DFT results

Sr2Ag2SeSF2 in P4mm, tetragonal was studied in evGW0, where its theoretical energy gap equals 2.74 eV.
RuTeSe in Pbca, orthorhombic was studied in r2SCAN meta-GGA, where its lowest energy change on exchanging the positions of two dissimilar atoms equals 5.12 eV.
Within rev-vdW-DF2, Nb3Se2 (niobium selenide) in I4/mmm, tetragonal is found to have a density ρ of 7.45 g cm⁻³, an E_compound − E_competing phases of 23 meV per atom and a DOS at E_F of 0.40 per eV per atom.
Pb4O2(SO4)(OH)2 in P-1 was studied in r2SCAN+rVV10, where its bulk modulus equals 34 GPa.
CaBi2O4 (calcium bismuth oxide) in P42/mbc, tetragonal was studied in r2SCAN meta-GGA, where its electron density-of-states effective mass equals 0.93 mₑ, its hole DOS mass equals 4.10 mₑ, its minimum CB to CB+1 separation ΔE_min around the CBM equals 0.08 eV, its lightest principal electron mass equals 0.84 mₑ, its effective electron mass m_n* in the direction of largest mass equals 1.25 mₑ and its absolute CBM offset between spin channels equals 0.00 eV.
Within r2SCAN+rVV10, the (100) facet of Ba2C3 (barium carbide) in C2/m, monoclinic is found to have an E_surf of 0.71 J/m^2.
Within the study of a defect in DD-RSH-CAM (with r2SCAN+rVV10's lattice and size correction), S vacancy in AgAlTeS in I212121 is found to have a donor level below the CBM (DD-RSH-CAM) of 1.77 eV, an acceptor charge transition level (CTL) of the defect above E_V in DD-RSH-CAM of 1.99 eV and a distance of the deepest anion-vacancy transition level from the closest band edge in DD-RSH-CAM of 0.58 eV.
PbBe2Si2O7 in Pmn21, orthorhombic was studied in r2SCAN meta-GGA, where its theoretical smallest direct band-gap energy E_g,dir equals 5.14 eV.